{"formula": "dried amorphous SiO2, with strained, exposed Si and 1.4 free OH per nm²", "case": "reaction [C4H9S]* + MoCl5 → Cl* + [C4H9S]MoCl4 at a full inhibitor layer of butanethiol (bound by BuSH → C4H9S* + H*; 0.7 per nm²), 1.45 nm² cell", "xc": "r2SCAN+rVV10", "remark": "not checked against measurements; an unconfirmed saddle; one patch of a glass that a learned potential made; the slab has a lower form", "transition-state level, with the zero of energy at the separated reactants [eV]": 0.05, "activation barrier from the adsorbed state [eV]": 0.99}